Computed values

Formula & Space group & Case & Functional & Remark & Largest ratio of power factor to scattering time at 300 K [×10¹⁰ W/(m K² s)] & Largest ratio of power factor to scattering time at 600 K [×10¹⁰ W/(m K² s)] & Largest ratio of power factor to scattering time at 900 K [×10¹⁰ W/(m K² s)] \\
\hline
Ca5Ga2As6 & Pbam & electrons & HSE06 with spin–orbit coupling & - & 7.7 & 17 & 25 \\
triclinic LiCdBO₃ (lithium cadmium borate) & P-1 & electron transport & HSE06 with spin–orbit coupling & - & 2.9 & 8.1 & 15 \\
ThCr2Si2-type BaZn₂P₂ & - & electron transport & r2SCAN with spin–orbit coupling & The undoped crystal's own electrons and holes change the coefficient by 10 μV/K or more up to 10¹⁸ per cm³ at 300 K, up to 10¹⁹ at 600 K and up to 10¹⁹ at 900 K, and the second set's often at heavier doping and lower temperature too. Those values hang on the gap, and on giving electrons and holes the same relaxation time. r2SCAN usually makes a gap too narrow. HSE06 gives these bands a gap of 0.53 eV & 3.2 & 8.3 & 15 \\
trigonal HgGeS & P3m1 & hole transport & r2SCAN with spin–orbit coupling & The undoped crystal's own electrons and holes change the coefficient by 10 μV/K or more up to 10¹⁸ per cm³ at 600 K and up to 10¹⁹ at 900 K, and the second set's often at heavier doping and lower temperature too. Those values hang on the gap, and on giving electrons and holes the same relaxation time. r2SCAN usually makes a gap too narrow. HSE06 gives these bands a gap of 0.94 eV & 22 & 64 & 120 \\